Calculated properties

| compound | case | functional | remark | minimum energy thermochemically required for the reaction at 0 K [eV] |
|---|---|---|---|---|
| the gas-phase dissociative ionization e⁻ + InBr3(C2H4) → InBr3⁺ + C2H4 + 2 e⁻ | - | PBE0-D3(BJ)//ωB97X-D3(BJ) | not checked against measurements | 10.54 |
| gas-phase ion-pair formation e⁻ + Rh(Me-amd)(CO) → Rh(Me-amd)⁻ + CO⁺ + e⁻ | Me-amd: N,N'-dimethylacetamidinato | r2SCAN-D4//ωB97X-D3(BJ) | not checked against measurements; a ground state's spin is unsure | 16.18 |
| Ru(PF3) + H⁺ + 2e⁻ channel in the electron ionization of gas-phase RuH(PF3) | - | PBE0-D3(BJ)//ωB97X-D3(BJ) | not checked against measurements | 16.37 |
| gas-phase dissociative ionization e⁻ + CF3CH=CHF → CF3CCHF⁺ (rearranged) + H + 2 e⁻ | parent molecule: (E)-1,3,3,3-tetrafluoropropene | PBE0-D3(BJ)//ωB97X-D3(BJ) | - | 12.48 |
| gas-phase dissociative ionization e⁻ + i-C4H10 → iPr + CH3⁺ + 2 e⁻ | parent molecule: isobutane | PBE0-D3(BJ)//ωB97X-D3(BJ) | - | 13.54 |
| Ir(CO)2⁻ + CO⁺ ion-pair channel of gas-phase Ir(CO)3 under electron impact | - | B2GP-PLYP-D3(BJ)//ωB97X-D3(BJ) | not checked against measurements | 13.17 |
| Br atom elimination from MgBr2 upon gas-phase electron capture to leave the MgBr⁻ anion | - | ωB97M-V//ωB97X-D3(BJ) | not checked against measurements | 2.39 |
| gas-phase electron-impact dissociative ionization e + CFClBr2 → CClBr2⁺ + F + 2e | - | CCSD(T)//ωB97X-D3(BJ) | - | 12.33 |